DFT results

We ran rigid-ion Morse (force field) on MnZnTiO4 (space group Imma) (-0.75% uniaxial strain along [001]) and found that its E(ε) − E(0) is 0.272 meV/atom and its stress along the uniaxial loading direction (positive for tension) is -1.020 GPa.
When 2H-silicon carbide (space group #186) ([11̄00] axis strained uniaxially by -3%) is calculated with PET-MAD-S 1.6+D3(BJ) (machine-learned potential), the E(ε) − E(0) is 12.82 meV/atom and the stress along the uniaxial loading direction (positive for tension) is -13.50 GPa.
When ZrCuPb₂ (space group #129) (under biaxial strain of +3.6% in the (001) plane) is calculated with MACE-MPA-0 (machine-learned potential), the E(ε) − E(0) is 16.74 meV/atom and the avg. in-plane stress (+ = tension) is 3.142 GPa.
When ordered Sn₀.₅Ge₀.₁Si₀.₄ (space group #160) (ε_biax = +2% in the (112̄0) plane, all other strains zero) is calculated with PET-MAD-S 1.6 (machine-learned potential), the E(ε) − E(0) is 8.712 meV/atom and the avg. in-plane stress (+ = tension) is 2.446 GPa.
We ran DFT (PBEsol) on Na₂CdSnSe₄ (space group #12) (under biaxial strain of -0.75% in the (010) plane) and found that its E(ε) − E(0) is 0.764 meV/atom and its avg. in-plane stress (+ = tension) is -0.604 GPa.
We ran CHGNet 0.3.0 (machine-learned potential) on ordered InP₀.₇₅As₀.₂₅ (space group #160) (strained +3.38% in shear between [11̄00] and [0001]) and found that its E(ε) − E(0) is 0.558 meV/atom and its stress in shear is 0.202 GPa.
When Hf2TaNbC4 (space group C2/m) (+3% biaxial strain in the (001) plane, other dimensions held) is calculated with MACE-MPA-0 (machine-learned potential), the E(ε) − E(0) is 48.63 meV/atom and the avg. in-plane stress (+ = tension) is 20.20 GPa.
We ran DFT (PBEsol) on FeB-type hafnium monosilicide (space group #62) (under biaxial strain of +1.5% in the (001) plane) (remark: doubtful) and found that its E(ε) − E(0) is 7.298 meV/atom.
When Y₃CdAlS₇ (space group #173) (under biaxial strain of -0.75% in the (0001) plane) is calculated with DFT (PBE) (remark: doubtful: it includes the strain energy of another functional's geometry), the E(ε) − E(0) is 3.871 meV/atom.
We ran EAM (force field) on Ti3Cu2Al2 (space group I4mm) (-1.5% biaxial strain in the (001) plane) and found that its E(ε) − E(0) is 1.481 meV/atom and its avg. in-plane stress (+ = tension) is -1.107 GPa.
When W3MoS4Se4 (space group Pmm2) (+2% biaxial strain in the (010) plane, other dimensions held) is calculated with PBE+D3(BJ), the E(ε) − E(0) is 11.55 meV/atom and the avg. in-plane stress (+ = tension) is 4.933 GPa.
When a free-standing 2D crystal of WSSe (+1.5% in-plane biaxial strain) is calculated with DFT (PBE) (remark: doubtful: it includes the strain energy of another functional's geometry), the E(ε) − E(0) is -6.025 meV/atom.